{"formula": "BiSbSe3", "sg": "Pmn21", "xc": "HSEsol", "CBM effective mass [mₑ]": 0.31}
{"formula": "Ca4BiTe2I", "sg": "#139", "xc": "r2SCAN+rVV10", "remark": "doubtful", "CBM effective mass [mₑ]": 0.34}
{"formula": "InCrS3", "sg": "#36", "xc": "LDA", "CBM effective mass [mₑ]": 0.94}
{"formula": "La2PbI2", "sg": "#164", "case": "two-dimensional structure, 1 layer", "xc": "HSE06+D3(BJ)", "CBM effective mass [mₑ]": 0.25}
{"formula": "AgSeSTaO7", "sg": "#40", "xc": "r2SCAN+D3(BJ)", "remark": "doubtful", "CBM effective mass [mₑ]": 1.40}
{"formula": "Mo2SeTe3", "sg": "Cm", "case": "sheet, 3 layers", "xc": "rVV10", "CBM effective mass [mₑ]": 0.76}
{"formula": "Ca4GeSe5", "sg": "I4", "xc": "r2SCAN", "remark": "doubtful", "CBM effective mass [mₑ]": 0.45}
{"formula": "KRbCl4F2", "sg": "#123", "xc": "PBEsol", "CBM effective mass [mₑ]": 0.47}
{"formula": "RbK3Te2Br8I4", "sg": "#6", "xc": "PBEsol", "CBM effective mass [mₑ]": 0.49}
{"formula": "Cu4Cd2SiGeSe4Te4", "sg": "P1", "xc": "r2SCAN", "CBM effective mass [mₑ]": 0.07}
{"formula": "Sb2SSeI2", "sg": "#6", "case": "two-dimensional structure, 3 layers", "xc": "TASK", "CBM effective mass [mₑ]": 0.37}
{"formula": "SrCuO4", "sg": "#2", "xc": "HLE16", "remark": "doubtful", "CBM effective mass [mₑ]": 3.08}
{"formula": "ordered PtS1.5Se0.5", "sg": "#12", "case": "two-dimensional structure, 2 layers", "xc": "LDA", "CBM effective mass [mₑ]": 0.41}
{"formula": "NbCoGe", "sg": "F-43m", "xc": "PBEsol", "CBM effective mass [mₑ]": 0.24}
{"formula": "Rb2NaRhCl6", "sg": "#164", "xc": "mBEEF", "CBM effective mass [mₑ]": 1.60}
{"formula": "K4InBr5", "sg": "#87", "xc": "r2SCAN", "CBM effective mass [mₑ]": 0.52}